Within HSE06 on r2SCAN geometries, an O atom (bonded to 2 In and 1 Ga; 2.86 Å from the defect) at an O vacancy holding one H (charge +1; as H on metal; the missing O was bonded to 2 In and 1 Ga; nearest metals In at 2.0 Å, Ga at 2.0 Å, In at 2.1 Å, Ga at 3.0 Å and In at 3.5 Å) in underdense amorphous InGaZnO$_4$ of density 5.24 g/cm³ (remark: such values missed their lab check; a learned potential made the glass) is found to have a ¹⁷O quadrupolar coupling constant C_Q of 3.38 MHz.
Within LAK on r2SCAN geometries, an O atom (bonded to 2 In and 2 Ga; 3.41 Å from the defect) at interstitial H (charge -1; as a hydroxyl; nearest metals Ga at 2.5 Å, In at 2.7 Å, Ga at 3.2 Å, In at 3.2 Å and Ga at 3.5 Å) in amorphous In-Ga-Zn oxide (In:Ga:Zn = 2:2:1) (remark: such values missed their lab check; a learned potential made the glass; it may ionize in a larger cell; metals trap two of the electrons, and in HSE06 such forms are almost never as stable as charge +1; includes a lasting rearrangement of the glass) is found to have a ¹⁷O quadrupolar coupling constant C_Q of 2.63 MHz.
Within r²SCAN, an O atom (bonded to 2 In and 2 Zn; 3.27 Å from the defect) at an O vacancy (charge +2; the missing O was bonded to 1 In and 2 Zn; nearest metals Zn at 2.2 Å, In at 2.6 Å, Zn at 2.9 Å, Zn at 3.2 Å and In at 3.2 Å) in non-crystalline In–Ga–Zn oxide with [In]:[Ga]:[Zn] = 3:1:2 (remark: such values missed their lab check; a learned potential made the glass) is found to have a ¹⁷O quadrupolar coupling constant C_Q of 2.04 MHz and an asymmetry parameter η of the electric field gradient tensor of 0.88.
Within LAK on r2SCAN geometries, an O atom (bonded to 1 In and 2 Ga; 3.98 Å from the defect) at an O vacancy (charge +2; the missing O was bonded to 4 In and 1 Ga; nearest metals Ga at 2.2 Å, In at 2.2 Å, In at 2.4 Å, In at 2.5 Å and In at 2.6 Å) in non-crystalline In-Ga oxide of metal composition In:Ga = 3:1 (remark: such values missed their lab check; a learned potential made the glass; includes a lasting rearrangement of the glass) is found to have a ¹⁷O quadrupolar coupling constant C_Q of 5.66 MHz.
Within r²SCAN, an O atom (bonded to 1 Ga and 2 Zn; 2.92 Å from the defect) at an O vacancy holding one H (charge -1; as H on metal; the missing O was bonded to 4 Zn; nearest metals Zn at 1.4 Å, Zn at 1.6 Å, Zn at 1.8 Å, Zn at 2.2 Å and Zn at 3.6 Å) in amorphous Ga-Zn oxide (Ga:Zn = 1:5) (remark: such values missed their lab check; a learned potential made the glass; metals trap two of the electrons, and in HSE06 such forms are almost never as stable as charge +1; the sign means little, as η is near 1) is found to have a ¹⁷O quadrupolar coupling constant C_Q of -4.77 MHz and an asymmetry parameter η of the electric field gradient tensor of 0.94.
An O atom (bonded to 1 In and 2 Ga; 2.90 Å from the defect) at an O vacancy holding one H (charge +1; as H on metal; the missing O was bonded to 2 In, 1 Ga and 1 Zn; nearest metals Ga at 2.0 Å, In at 2.3 Å, In at 2.5 Å, Zn at 2.5 Å and In at 3.4 Å) in amorphous In-Ga-Zn oxide (In:Ga:Zn = 5:1:3) was studied in LAK on r2SCAN geometries (remark: such values missed their lab check; a learned potential made the glass), where its ¹⁷O quadrupolar coupling constant C_Q equals 5.13 MHz.
Within LAK on r2SCAN geometries, an O atom (bonded to 2 In and 1 Zn; to 2 In and 2 Zn without the defect; 2.73 Å from the defect) at an O vacancy holding two H (charge +2; as one H on metal and a hydroxyl; the missing O was bonded to 3 In; nearest metals In at 2.1 Å, In at 2.5 Å, Zn at 2.8 Å, In at 2.9 Å and Zn at 3.4 Å) in amorphous In-Ga-Zn oxide (In:Ga:Zn = 4:2:3) (remark: such values missed their lab check; a learned potential made the glass) is found to have a ¹⁷O quadrupolar coupling constant C_Q of 3.75 MHz.
An O atom (bonded to 3 In and 1 Zn; 3.93 Å from the defect) at an O vacancy holding two H (charge 0; as two H on metals; the missing O was bonded to 4 In; nearest metals In at 2.1 Å, In at 2.2 Å, In at 2.2 Å, In at 2.3 Å and Zn at 3.5 Å) in non-crystalline In-Zn oxide of metal composition In:Zn = 1:1 was studied in HSE06 on r2SCAN geometries (remark: such values missed their lab check; a learned potential made the glass), where its ¹⁷O quadrupolar coupling constant C_Q equals 1.64 MHz.
Within LAK on r2SCAN geometries, an O atom (bonded to 2 In and 1 Ga; 3.67 Å from the defect) at interstitial H (charge +1; as a hydroxyl; nearest metals Ga at 2.5 Å, Ga at 2.7 Å, In at 2.7 Å, In at 2.7 Å and Ga at 2.8 Å) in amorphous In-Ga oxide (In:Ga = 1:1) (remark: such values missed their lab check; a learned potential made the glass) is found to have a ¹⁷O quadrupolar coupling constant C_Q of 5.19 MHz.
Within LAK on r2SCAN geometries, an O atom (bonded to 4 In; to 3 In without the defect; 2.86 Å from the defect) at interstitial H (charge -1; as H on metal; nearest metals In at 1.9 Å, In at 2.0 Å, In at 2.8 Å, In at 2.8 Å and In at 3.3 Å) in amorphous In$_2$O$_3$ (remark: such values missed their lab check; a learned potential made the glass; usually not the lowest form at this charge) is found to have a ¹⁷O quadrupolar coupling constant C_Q of -3.53 MHz.
Within HSE06 on r2SCAN geometries, an O atom (bonded to 2 In and 1 Ga at 1.93 to 2.07 Å) in non-crystalline In–Ga–Zn oxide with [In]:[Ga]:[Zn] = 2:1:1 (quenched structure 1, no defects) (remark: such values missed their lab check; a learned potential made the glass) is found to have a ¹⁷O quadrupolar coupling constant C_Q of 5.12 MHz.
An O atom (bonded to 1 In, 1 Ga and 1 Zn at 1.83 to 2.11 Å) in non-crystalline In–Ga–Zn oxide with [In]:[Ga]:[Zn] = 1:1:2 (quenched structure 2, no defects) was studied in r2SCAN with semicore states (remark: such values missed their lab check; a learned potential made the glass), where its ¹⁷O quadrupolar coupling constant C_Q equals 5.87 MHz.
An O atom (bonded to 2 Ga and 1 Zn; 2.68 Å from the defect) at an O vacancy holding one H (charge +1; as H on metal; the missing O was bonded to 1 In, 1 Ga and 2 Zn; nearest metals Ga at 1.7 Å, Zn at 2.1 Å, Zn at 2.3 Å, In at 2.8 Å and Ga at 3.5 Å) in amorphous In-Ga-Zn oxide (In:Ga:Zn = 1:3:2) was studied in LAK on r2SCAN geometries (remark: such values missed their lab check; a learned potential made the glass), where its ¹⁷O quadrupolar coupling constant C_Q equals 4.67 MHz.
An O atom (bonded to 2 Ga and 1 Zn; 3.55 Å from the defect) at an O vacancy (charge +2; the missing O was bonded to 1 Ga and 2 Zn; nearest metals Zn at 2.5 Å, Zn at 2.5 Å, Ga at 2.9 Å, Ga at 3.1 Å and Ga at 3.4 Å) in non-crystalline Ga-Zn oxide of metal composition Ga:Zn = 1:2 was studied in LAK on r2SCAN geometries (remark: such values missed their lab check; a learned potential made the glass; includes a lasting rearrangement of the glass), where its ¹⁷O quadrupolar coupling constant C_Q equals 5.02 MHz.
Within r²SCAN, an O atom (bonded to 1 Ga and 3 Zn; 3.99 Å from the defect) at interstitial H (charge -1; as a hydroxyl; nearest metals Ga at 2.4 Å, Zn at 2.6 Å, In at 2.7 Å, In at 2.7 Å and Zn at 3.0 Å) in non-crystalline In–Ga–Zn oxide with [In]:[Ga]:[Zn] = 1:3:6 (remark: such values missed their lab check; a learned potential made the glass; metals trap two of the electrons, and in HSE06 such forms are almost never as stable as charge +1) is found to have a ¹⁷O quadrupolar coupling constant C_Q of -1.45 MHz and an asymmetry parameter η of the electric field gradient tensor of 0.77.
An O atom (bonded to 3 Ga; 3.63 Å from the defect) at an O vacancy holding two H (charge +2; as one H on metal and a hydroxyl; the missing O was bonded to 3 Ga; nearest metals Ga at 1.8 Å, Ga at 1.9 Å, Ga at 2.4 Å, Ga at 3.1 Å and Ga at 3.5 Å) in amorphous Ga2O3 was studied in r²SCAN (remark: such values missed their lab check; a learned potential made the glass), where its ¹⁷O quadrupolar coupling constant C_Q equals 4.55 MHz and its asymmetry parameter η of the electric field gradient tensor equals 0.68.
An O atom (bonded to 3 Ga; 2.78 Å from the defect) at interstitial H (charge -1; as H on metal; nearest metals Ga at 1.6 Å, Ga at 1.9 Å, Ga at 2.6 Å, Zn at 2.7 Å and Zn at 3.2 Å) in non-crystalline Ga-Zn oxide of metal composition Ga:Zn = 2:1 was studied in HSE06 on r2SCAN geometries (remark: such values missed their lab check; a learned potential made the glass; usually not the lowest form at this charge), where its ¹⁷O quadrupolar coupling constant C_Q equals 6.10 MHz.
Within LAK on r2SCAN geometries, an O atom (bonded to 2 In and 2 Zn; 3.35 Å from the defect) at interstitial H (charge -1; as a hydroxyl; nearest metals Zn at 2.3 Å, Zn at 2.4 Å, In at 2.5 Å, In at 2.7 Å and In at 3.3 Å) in non-crystalline In–Ga–Zn oxide with [In]:[Ga]:[Zn] = 2:1:2 (remark: such values missed their lab check; a learned potential made the glass; metals trap two of the electrons, and in HSE06 such forms are almost never as stable as charge +1; includes a lasting rearrangement of the glass; the sign means little, as η is near 1) is found to have a ¹⁷O quadrupolar coupling constant C_Q of 2.36 MHz.
An O atom (bonded to 1 Ga and 2 Zn; to 1 In, 1 Ga and 1 Zn without the defect; 3.86 Å from the defect) at interstitial H (charge -1; as a hydroxyl; nearest metals In at 2.5 Å, In at 2.6 Å, In at 2.6 Å, Ga at 2.9 Å and In at 3.0 Å) in non-crystalline In–Ga–Zn oxide with [In]:[Ga]:[Zn] = 1:2:1 was studied in HSE06 on r2SCAN geometries (remark: such values missed their lab check; a learned potential made the glass; it may ionize in a larger cell; metals trap two of the electrons, and in HSE06 such forms are almost never as stable as charge +1; includes a lasting rearrangement of the glass), where its ¹⁷O quadrupolar coupling constant C_Q equals 5.73 MHz.
An O atom (bonded to 2 In and 2 Ga at 1.91 to 2.40 Å) in non-crystalline In–Ga–Zn oxide with [In]:[Ga]:[Zn] = 4:1:1 (quenched structure 3, no defects) was studied in r2SCAN with semicore states (remark: such values missed their lab check; a learned potential made the glass), where its ¹⁷O quadrupolar coupling constant C_Q equals 2.57 MHz.
An O atom (bonded to 1 Ga and 2 Zn; 2.69 Å from the defect) at an O vacancy holding one H (charge -1; as H on metal; the missing O was bonded to 3 Ga; nearest metals Ga at 1.5 Å, Ga at 1.7 Å, Ga at 2.1 Å, Ga at 3.2 Å and Ga at 3.4 Å) in non-crystalline Ga-Zn oxide of metal composition Ga:Zn = 5:1 was studied in r²SCAN (remark: such values missed their lab check; a learned potential made the glass; metals trap two of the electrons, and in HSE06 such forms are almost never as stable as charge +1), where its ¹⁷O quadrupolar coupling constant C_Q equals 4.73 MHz and its asymmetry parameter η of the electric field gradient tensor equals 0.67.
Within r2SCAN with semicore states, an O atom (bonded to 3 In and 1 Ga at 1.88 to 2.35 Å) (the higher in coupling of 2 such) in amorphous In-Ga oxide (In:Ga = 2:1) (defect-free, quenched sample 2) (remark: such values missed their lab check; a learned potential made the glass) is found to have a ¹⁷O quadrupolar coupling constant C_Q of 3.38 MHz.
An O atom (bonded to 1 In and 3 Zn; 2.90 Å from the defect) at an O vacancy holding one H (charge -1; as H on metal; the missing O was bonded to 1 In and 3 Zn; nearest metals Zn at 1.6 Å, Zn at 1.8 Å, In at 2.0 Å, Zn at 2.2 Å and Zn at 3.1 Å) in amorphous In-Ga-Zn oxide (In:Ga:Zn = 5:1:6) was studied in LAK on r2SCAN geometries (remark: such values missed their lab check; a learned potential made the glass; it may ionize in a larger cell; metals trap two of the electrons, and in HSE06 such forms are almost never as stable as charge +1), where its ¹⁷O quadrupolar coupling constant C_Q equals -2.73 MHz.
An O atom (bonded to 1 In and 2 Ga; 2.97 Å from the defect) at interstitial H (charge +1; as a hydroxyl; nearest metals Ga at 2.4 Å, Ga at 2.5 Å, In at 2.5 Å, Ga at 2.8 Å and Ga at 2.9 Å) in non-crystalline In-Ga oxide of metal composition In:Ga = 1:5 was studied in r²SCAN (remark: such values missed their lab check; a learned potential made the glass), where its ¹⁷O quadrupolar coupling constant C_Q equals 4.99 MHz and its asymmetry parameter η of the electric field gradient tensor equals 0.82.